1. MgIn3 in Pm-3m: r2SCAN In 5s orbital occupancy per atom 1.3, occupied In 5s band centre relative to E_F -4.96 eV, In 5p orbital occupancy per atom 2.1, occupied In 5p band centre relative to E_F -3.44 eV
2. EuPd3S4 in Pm-3n: r2SCAN ⟨q_Bader⟩(Eu) 1.67 e, ⟨q_Bader⟩(Pd) 0.34 e, ⟨q_Bader⟩(S) -0.67 e
3. Ni3Co2Se8 in C2/m: r2SCAN mean atoms-in-molecules (AIM) basin volume for Ni 10.6 Å³, mean atoms-in-molecules (AIM) basin volume for Co 10.1 Å³, mean atoms-in-molecules (AIM) basin volume for Se 22.3 Å³
4. SrEuAg2Sb2 in P-3m1: r2SCAN+rVV10 magnitude of e²qQ/h at the Sb site 178 MHz, highest nuclear quadrupole resonance frequency of antimony 53.3 MHz
5. ScNi9Sb2 in P4/mmm: r2SCAN V/N 12.5 Å³ per atom
6. Sr3Pt2Ga9 in Immm: r2SCAN density of states at the Fermi level with spin-orbit coupling 0.33 per eV per atom
7. Ce4O4S3 in Pbam: r2SCAN imaginary part of the interband dielectric function at 3 eV 5.9, imaginary part of the interband dielectric function at 5 eV 2.1
8. LaGd2Mg3Pd2Au in Amm2: r2SCAN formation enthalpy -0.66 eV atom⁻¹
9. Ti4MoC4 in I4/m: r2SCAN V_zz(Ti) 2.34 ×10²¹ V/m², Ti quadrupolar asymmetry parameter η_Q 0.41, magnitude of e²qQ/h at the Ti site 14.0 MHz, highest nuclear quadrupole resonance frequency of titanium 2.94 MHz, V_zz(Mo) 20.3 ×10²¹ V/m², Mo quadrupolar asymmetry parameter η_Q 0.00
10. Cs3Ag2I7 in I4/mmm: r2SCAN+rVV10 CIELAB lightness L* 25, a* coordinate in CIELAB color space 24, yellowness (b*) -10, C* (CIELAB color) 26
11. Am(OH)3 in P63/m: r2SCAN minimum O–H interatomic distance 0.96 Å, minimum Am–O interatomic distance 2.50 Å
12. Ag9Zn2Sn in P4/mmm: r2SCAN resistivity–mean free path product along the worst axis 18.3 ×10⁻¹⁶ Ω m²
13. PtCu2Zn in I-4m2: r2SCAN ħω_p (intraband, unscreened) 7.22 eV, lowest of the three principal unscreened plasma energies 6.48 eV, lowest-energy plasmon 15.09 eV, quasi-static Q_LSPR (−ε_1/ε_2) at 633 nm 0.58, opaque-surface solar absorptance α_sol 30 %, VLT (10 nm film) 27 %
14. EuMn2P2 in P-3m1: r2SCAN CIELAB lightness L* 65, a* coordinate in CIELAB color space 0.00, yellowness (b*) -2, C* (CIELAB color) 2
15. La2Mg2Al15 in R-3m: r2SCAN La 5d orbital occupancy per atom 2.3, occupied La 5d band centre relative to E_F -2.44 eV, La 4f orbital occupancy per atom 0.2, occupied La 4f band centre relative to E_F -1.15 eV, Al 3p orbital occupancy per atom 2.2, occupied Al 3p band centre relative to E_F -3.85 eV
16. Bi2WO6 in Aea2: GW (G0W0 from r2SCAN) computed minimum direct energy gap 3.67 eV, quasi-particle pole strength at the valence band top 0.76, QP weight at the CBM 0.79, computed E_g^SOC 3.62 eV, computed SOC-corrected minimum direct gap 3.62 eV
17. Sc2AuAs in Cmcm: r2SCAN ε_1 at 633 nm 7.8, imaginary permittivity ε″ at 633 nm 15
18. Zr3Ag in Pm-3n: r2SCAN reflectance dip wavelength 460 nm, dip reflectance 60 %
19. TbCuAl in P-62m: r2SCAN resistivity–mean free path product along the worst axis 19.7 ×10⁻¹⁶ Ω m²
20. ScMoGe in Pnma: r2SCAN imaginary part of the interband dielectric function at 3 eV 18, imaginary part of the interband dielectric function at 5 eV 8.2
21. SrCeTi2O6 in I-42m: r2SCAN+U imaginary part of the interband dielectric function at 3 eV 0.35, imaginary part of the interband dielectric function at 5 eV 5.0
22. Zr3Cu in Cmcm: r2SCAN absorption cross section per unit volume of a small sphere in water from 400 to 700 nm 14 μm²/μm³, absorption cross section per unit volume of a small sphere in water from 700 to 1350 nm 3.9 μm²/μm³
23. C12H2AgCl2N4 in P2/c: r2SCAN+rVV10 ⟨q_Bader⟩(Ag) 0.80 e, ⟨q_Bader⟩(C) 0.38 e, ⟨q_Bader⟩(N) -1.29 e, ⟨q_Bader⟩(H) 0.10 e, ⟨q_Bader⟩(Cl) -0.21 e
24. MgSc3S4 in I4/mmm: r2SCAN minimum Mg–S interatomic distance 2.53 Å, minimum Sc–S interatomic distance 2.60 Å
25. C12H16N2O4 in P21/c: r2SCAN+rVV10 ⟨q_Bader⟩(C) 0.38 e, ⟨q_Bader⟩(H) 0.19 e, ⟨q_Bader⟩(O) -1.23 e, ⟨q_Bader⟩(N) -1.32 e
26. CoGa4Al in I4/mcm: r2SCAN ħω_p (intraband, unscreened) 2.94 eV, lowest of the three principal unscreened plasma energies 2.75 eV, lowest-energy plasmon 15.63 eV, opaque-surface solar absorptance α_sol 40 %, VLT (10 nm film) 10 %, spectral extent of optical hyperbolicity 0.00 eV
27. Ba2Pd4CuSb3 in P-4m2: r2SCAN Ba 5d partial density of states at the Fermi level per eV per Ba atom 0.45, Pd 4d partial density of states at the Fermi level per eV per Pd atom 0.34, Cu 3d partial density of states at the Fermi level per eV per Cu atom 0.12, Sb 5s partial density of states at the Fermi level per eV per Sb atom 0.034, Sb 5p partial density of states at the Fermi level per eV per Sb atom 0.62
28. LiFe2Br6 in C2/c: r2SCAN+U+rVV10 mean atoms-in-molecules (AIM) basin volume for Li 3.9 Å³, mean atoms-in-molecules (AIM) basin volume for Fe 13.1 Å³, mean atoms-in-molecules (AIM) basin volume for Br 40.1 Å³
29. CrTi4Te8 in C2/m: r2SCAN+rVV10 site-projected magnetic moment of Cr 3.49 μB
30. Rb7H5S in Cmcm: r2SCAN+rVV10 m*_DOS (electrons) 2.7 m_0, effective density of states in the conduction band at room temperature 1.1e+20 cm⁻³, energy separation to the next conduction band 0.00 eV, hole mass 3.3 m_0, m*_DOS,h 7.3 m_0, effective density of states for holes at room temperature 4.9e+20 cm⁻³
31. BaRhZn2Ga in P4/mmm: r2SCAN R at λ = 450 nm 49 %, R at λ = 550 nm 43 %, R at λ = 633 nm 41 %, R at λ = 650 nm 41 %
32. Na3Ce2MnS6 in C2/m: r2SCAN magnetic moment 0.50 μB per atom